cubic U3Co3Sb4 (I-43d, No. 220) | r2SCAN meta-GGA | mean atomic volume 20.6 Å³/atom